We ran r2SCAN+rVV10 on monoclinic Ba$_{3}$As$_{4}$O (space group P2$_{1}$/c) and found that its shear modulus is 16.7 GPa, its Young's modulus is 43.0 GPa, its Poisson ratio is 0.29, its density is 5.34 g/cm³, its hydrostatic bulk modulus is 33.3 GPa and its universal anisotropy index is 0.25.
When Ba2Sn3 (space group Cmce) is calculated with r²SCAN, the shear modulus is 17.1 GPa, the Young's modulus is 43.8 GPa, the Poisson ratio is 0.29, the density is 5.89 g/cm³, the hydrostatic bulk modulus is 33.9 GPa and the universal anisotropy index is 0.33.
When monoclinic Sc$_{4}$SbPTe$_{2}$ (space group P2/m) is calculated with r²SCAN, the shear modulus is 46.9 GPa, the Young's modulus is 116 GPa, the Poisson ratio is 0.24, the density is 5.13 g/cm³, the hydrostatic bulk modulus is 74.3 GPa and the universal anisotropy index is 0.48.
When cubic AgPtY$_{4}$ (space group F-43m) is calculated with r²SCAN, the shear modulus is 26.7 GPa, the Young's modulus is 70.3 GPa, the Poisson ratio is 0.32, the density is 7.00 g/cm³, the hydrostatic bulk modulus is 64.3 GPa and the universal anisotropy index is 0.03.